Simulation summary

- hexagonal tantalum silicide (TaSi2) (P6222, No. 180), Pd at the Ta position, rich limits from the elemental reference phases or the onset of spontaneous vacancy formation, neglecting secondary compound phases: DFT (r2SCAN) (remark: not checked against measurements) dissolution energy of Pd from bulk Pd (Ta-rich) 2.15 eV, dissolution energy of Pd from bulk Pd (Si-rich) 0.77 eV
- an extra Ir atom in amorphous WO3, charge +3, Fermi level at mid-gap, mean over cells' lowest sites: PBEsol on r2SCAN geometries (remark: not checked against measurements; a learned potential made the glass; the glass settled further in some cells) E_sol (ref. bulk Ir) -0.35 eV, solution energy relative to a free Ir atom -8.72 eV
- an extra Ni atom in amorphous SiO2 of low density, charge +2, Fermi level at mid-gap, mean over cells' lowest sites: r2SCAN+rVV10 on r2SCAN geometries (remark: not checked against measurements; the glass is a bond-switching model) E_sol (ref. bulk Ni) 4.31 eV, solution energy relative to a free Ni atom -0.53 eV
- cubic Rh-Al compound RhAl (Pm-3m, No. 221), Ni at the Rh position: PBEsol on r2SCAN geometries (remark: not checked against measurements) solution energy of Ni relative to bulk Ni and bulk Rh 1.17 eV
- hexagonal molybdenum phosphide (MoP) (P-6m2, No. 187), nitrogen trapped by the phosphorus vacancy, N neighboring 6 Mo, incl. P vacancy formation, μ_N from N2(g), μ_P from pure P: PBEsol on rescaled r2SCAN geometries (remark: not checked against measurements) energy of solution ΔE_sol (ZPE not included) 2.06 eV, E_sol incl. r2SCAN ZPE 2.04 eV
- cubic Ru-Al compound RuAl (Pm-3m, No. 221), Re at the Al position, rich limits from the elemental reference phases or the onset of spontaneous vacancy formation, neglecting secondary compound phases: optB86b-vdW on r2SCAN geometries (remark: not checked against measurements) dissolution energy of Re from bulk Re (Ru-rich) -0.23 eV, dissolution energy of Re from bulk Re (Al-rich) 1.02 eV
- cubic tungsten nitride (WN) (Pm-3m, No. 221), sulfur trapped by the tungsten vacancy, S at W vacancy, 3 W and 3 N neighbours, host N displaced off lattice sites, vacancy formation included, S2 gas and elemental W references: PBEsol on rescaled r2SCAN geometries (remark: not checked against measurements) energy of solution ΔE_sol (ZPE not included) 2.89 eV, E_sol incl. r2SCAN ZPE 2.93 eV
- WC (P-6m2), Cd on W's site: RPBE on r2SCAN geometries (remark: not checked against measurements) solution energy of Cd relative to bulk Cd and bulk W 6.08 eV